Simulation summary

Crystal  Space group  Case  Theory  Remark  Result  experimental value
WReO6  P4/mmm  -  r2SCAN  doubtful: it includes the strain energy of another functional's geometry  E_f -1.97 eV atom⁻¹  -
rock-salt InAs  Fm-3m  -  PBE  -  density of states within about 0.2 eV of the Fermi energy 0.608 states/eV per atom; ⟨vF⟩ 7.958 10⁵ m/s; shear modulus (VRH average) 24.47 GPa; VRH-averaged elastic modulus E 64.79 GPa; elastic constant C11 123.7 GPa; elastic constant C12 30.10 GPa  InAs (F-43m): shear modulus 28 GPa, Young's modulus 74 GPa
Mg6ZnS7  R-3m  +1.5% uniaxial strain along [0001]  PBE  -  unit cell dimension a 3.672 Å; unit-cell edge length c 64.02 Å; volumetric mass density 2.903 g/cc; nearest-neighbor distance averaged over all atoms 2.607 Å; shortest Mg–X distance (X in the first shell) 2.615 Å; distance from Mg to its farthest first-shell neighbor 2.625 Å  -
monoclinic ordered Hf0.5Zr0.5NiSi2  Pm  -  PBEsol  -  density of states within about 0.2 eV of the Fermi energy 0.280 states/eV per atom  -
rhombohedral GaB3N2Sb2  R3m  -  rev-vdW-DF2  -  E_f 0.29 eV atom⁻¹  -
trigonal ordered InSe0.75S0.25  P3m1  -  PBE+D3(BJ)  doubtful  volumetric mass density 5.238 g/cc  -
trigonal ordered TiS0.5Se1.5  P3m1  -  PBE+D3(BJ)  -  calculated band gap 0.00 eV  -
monoclinic MnPtNi2  P2/m  -  PBE  -  volumetric mass density 11.81 g/cc; nearest-neighbor distance averaged over all atoms 2.605 Å; unit cell dimension a 4.440 Å; length of lattice vector b 2.727 Å; unit-cell edge length c 4.485 Å; conventional unit cell angle β 108.0 deg  -
trigonal Ga3NAs2  P3m1  +1% uniaxial deformation along [0001], cell otherwise fixed  MACE-MPA-0 (machine-learned potential)  -  E_strained − E_unstrained 0.882 meV atom⁻¹; uniaxial stress σ (positive in tension) 1.432 GPa  -
HfMoN2  P-6m2  -  r2SCAN  -  volumetric mass density 9.973 g/cc; nearest-neighbor distance averaged over all atoms 2.092 Å; unit cell dimension a 3.623 Å; unit-cell edge length c 4.430 Å; average of the 4 shortest interatomic distances from the Mo site 2.123 Å  -
trigonal WVS3Se  P3m1  -  PBE  -  total magnetic moment per atom 0.13 Bohr magnetons per atom  -
monoclinic Sn5Cd3O8  Cm  (001) plane strained biaxially by +2.4%  LDA  doubtful: the gap is so narrow that the bands may be crossed or inverted  calculated min. direct gap 0.444 eV  -